{"formula": "C", "sg": "Fd-3m", "case": "Ce on C's site, neutral", "xc": "DFT (PBEsol)", "remark": "from a small supercell, whose images affect the defect strongly", "d_Ce–C (4 nearest C) [Å]": 1.99, "k_stretch(Ce–C) for the 4 nearest C atoms [eV/Å²]": 23.9}